r2SCAN predicts that Ca₂ScVO₆ (calcium scandium vanadium oxide) [No. 14] has a stiffness matrix element C44 of 109 GPa, a stiffness matrix element C55 of 93.7 GPa, a stiffness matrix element C66 of 101 GPa, a stiffness matrix element C15 of 0.2 GPa, a stiffness matrix element C25 of 7.2 GPa and a stiffness matrix element C35 of -10.7 GPa.

r2SCAN gives intermetallic Sr₂MgPt₂ [No. 71] a stiffness matrix element C44 of 24.4 GPa, a stiffness matrix element C55 of 31.2 GPa and a stiffness matrix element C66 of 35.1 GPa.

r2SCAN predicts that La₂NiS (lanthanum nickel sulfide) [No. 63] has a stiffness matrix element C11 of 99.3 GPa, a stiffness matrix element C12 of 23.7 GPa, a stiffness matrix element C13 of 71.2 GPa, a stiffness matrix element C22 of 74.1 GPa, a stiffness matrix element C23 of 47.6 GPa and a stiffness matrix element C33 of 105 GPa.

r2SCAN gives Zn3(AsO4)2 [C2/c] a stiffness matrix element C11 of 83.5 GPa, a stiffness matrix element C12 of 35.1 GPa, a stiffness matrix element C13 of 6.9 GPa, a stiffness matrix element C22 of 104 GPa, a stiffness matrix element C23 of 26.0 GPa and a stiffness matrix element C33 of 14.1 GPa.

r2SCAN gives intermetallic PtSn₄ [No. 68] a stiffness matrix element C44 of 24.9 GPa, a stiffness matrix element C55 of 51.0 GPa and a stiffness matrix element C66 of 32.8 GPa.

r2SCAN predicts that B4 H20 K2 Mg1 N4 [No. 88] has a stiffness matrix element C11 of 21.7 GPa, a stiffness matrix element C12 of 13.3 GPa, a stiffness matrix element C13 of 8.2 GPa, a stiffness matrix element C33 of 26.2 GPa, a stiffness matrix element C44 of 4.9 GPa and a stiffness matrix element C66 of 8.0 GPa.

r2SCAN gives Ba₂CaPtO₆ (barium calcium platinum oxide) [No. 225] a stiffness matrix element C11 of 241 GPa, a stiffness matrix element C12 of 60.3 GPa and a stiffness matrix element C44 of 50.6 GPa.

r2SCAN predicts that intermetallic Hf₂PdPtSn₂ [No. 6] has a stiffness matrix element C46 of 10.5 GPa.